DFT results

With PET-OMAD-S+D3(BJ) (machine-learned potential), we obtain for CCl4 in I-42m, tetragonal a volume of 23.8 Å³/atom.

Calculations on ScI3 in P63/m, hexagonal with DFT-r2SCAN yield a calculated band gap of 2.06 eV.

Calculations on Ni3Au2Ga2 in C2/m, monoclinic (using the Pd3Au2Ga2 cell parameters) with DFT-PBEsol yield a mean distance to the nearest neighbour of 2.547 Å and a mean distance from the Ni site to its first shell of neighbours of 2.724 Å.

With DFT-r2SCAN, we obtain for ordered Ta3Al0.5Ga0.5 in Amm2, orthorhombic a formation energy of -0.18 eV/atom.